Simulation summary

KHCl2 (space group C2/c) by HSE06+BSE -> lowest direct exciton binding energy 1.436 eV, energy of the first bright exciton 5.647 eV, refractive index at 589 nm including excitonic effects 1.701
tetragonal hafnium zirconium oxide HfZrO$_4$ (space group I$\bar{4}$m2, #119) by HSE06+BSE -> lowest direct exciton binding energy 0.589 eV, energy of the first bright exciton 5.108 eV, refractive index at 589 nm including excitonic effects 2.141
hexagonal CsSrCO$_3$F (space group P$\bar{6}$m2, #187), +1.5% biaxial strain parallel to (11$\bar{2}$0), zero out-of-plane strain by HSE06+BSE -> lowest direct exciton binding energy 1.882 eV, refractive index at 589 nm including excitonic effects 1.652
cubic magnesium titanium fluoride MgTiF$_6$ (space group Fm$\bar{3}$m, #225) by HSE06+BSE -> lowest direct exciton binding energy 3.599 eV, energy of the first bright exciton 4.572 eV, refractive index at 589 nm including excitonic effects 1.573
monoclinic Y$_2$O$_3$ (space group C2/m, #12), under uniaxial strain of +2.25% in the [100] direction, other dimensions fixed by HSE06+BSE -> lowest direct exciton binding energy 0.605 eV, refractive index at 589 nm including excitonic effects 2.073 [expt.: unstrained Y2O3 (B, C2/m): refractive index 1.97 (at 589 nm)]
rhombohedral MgCN$_2$ (space group R$\bar{3}$m, #166) by G0W0+BSE -> lowest direct exciton binding energy 1.479 eV, refractive index at 589 nm including excitonic effects 1.806
rhombohedral magnesium tin chloride MgSnCl$_6$ (space group R$\bar{3}$, #148) by G0W0+BSE -> lowest direct exciton binding energy 1.156 eV, energy of the first bright exciton 3.864 eV, refractive index at 589 nm including excitonic effects 1.895
PbAl2O4 (space group P6322) by HSE06+BSE -> lowest direct exciton binding energy 0.627 eV, energy of the first bright exciton 3.940 eV, refractive index at 589 nm including excitonic effects 2.177 [expt.: PbAl2O4 (phase not stated): refractive index 1.91 (at 589 nm, in the basal plane)]
CaAl2B2O7 (space group R32) by HSE06+BSE -> lowest direct exciton binding energy 1.194 eV, energy of the first bright exciton 5.326 eV, refractive index at 589 nm including excitonic effects 1.639
cubic NO$_2$ (space group Im$\bar{3}$, #204), under 4 GPa by HSE06+BSE -> lowest direct exciton binding energy 3.251 eV, energy of the first bright exciton 3.354 eV
rhombohedral MgSiO$_3$ (space group R3c, #161) by HSE06+BSE -> lowest direct exciton binding energy 0.570 eV, energy of the first bright exciton 7.013 eV, refractive index at 589 nm including excitonic effects 1.816 [expt.: MgSiO3 (clinoenstatite, P21/c): refractive index 1.66 (at 589 nm)]
tetragonal SrSiN$_2$ (space group I$\bar{4}$2d, #122) by HSE06+BSE -> lowest direct exciton binding energy 0.400 eV, energy of the first bright exciton 4.421 eV, refractive index at 589 nm including excitonic effects 2.357